## Ir(111) with a quarter monolayer of O adsorbed at fcc hollows in a (2×2) pattern, surface Ir atom (bonded to 9 Ir, and to Cl of the adsorbate; 1.2 Å below the adsorbate-free surface's top heavy atom; one of 2 alike) beside intact adsorbed MoCl5, surface coverage 0.98 nm⁻²
RPBE ΔSCF on r2SCAN+rVV10 geometries results
remark: its lab check passed, but had no case like this; may be in another magnetic state; at best metastable, as a reacted form is lower; a bond of the surface opens
Ir 4f7/2 core-level binding energy relative to EF (calibrated against one experimental peak): 60.44 eV
Ir 4f7/2 core-level shift with respect to the substrate line: -0.37 eV